1. HfV2N3 (P-3m1), on the lattice of HfZr2N3: DFT-PBE computed band gap 0.00 eV
2. SnGe2O6 (C2), +2% biaxial strain in the (010) plane, other dimensions held: PBE0@PBE computed band gap 5.08 eV
3. Sc8P3I3 (C2/m), under uniaxial strain of -1.5% in the [001] direction, other dimensions fixed: vdW-DF2 computed band gap 0.00 eV
4. CuBF4 (Cmcm), on the lattice of NaBF4: DFT-PBE computed band gap 0.95 eV